Computed values

ZnAlBO4 (I-4), at 12 GPa by GGA-PBEsol -> lowest Γ-point phonon frequency excluding acoustic modes (imaginary reported as negative) 196.8 cm-1, mean clamped-ion dielectric constant 3.182, orientationally averaged refractive index in the long-wavelength limit 1.784, optical birefringence (extraordinary minus ordinary) -0.003
IrNiCu (I4mm, no. 107), lattice parameters set to CoNiCu values by OFR2 -> calculated VBM–CBM gap 0.0 eV
TaZr3CN3 (Pmm2) by r²SCAN (remark: doubtful: the k-mesh, or the interpolation on it, may be too coarse) -> density of states within about 0.2 eV of the Fermi energy 0.319 states/eV per atom
Hg₈SeTe₇ (P4̄m2, no. 115) by GGA-PBEsol -> calculated VBM–CBM gap 0.0 eV
Sc₄Pt₃ (R3̄m, no. 166) by r²SCAN -> phonon-limited basal-plane resistivity at 300 K 28.11 uOhm cm, phonon resistivity ρph parallel to c at T = 300 K 30.51 uOhm cm, λe-ph 0.231, conduction-electron mean free path at 300 K 8.949 nm
BaTiNb₂O₈ (P3̄m1, no. 164), uniaxial ε_[112̄0] = +3%, ε⊥ = 0 by rev-vdW-DF2 -> strain energy 6.238 meV atom⁻¹, uniaxial tensile stress (negative in compression) 3.738 GPa
AlSiP (P3m1, no. 156) by r²SCAN -> calculated smallest direct gap 2.325 eV
Cs₃KRb₂Au₃F₃ (Cm, no. 8) by MS-B86bl (remark: doubtful) -> harmonic mean of the directional hole effective masses 1.213 mₑ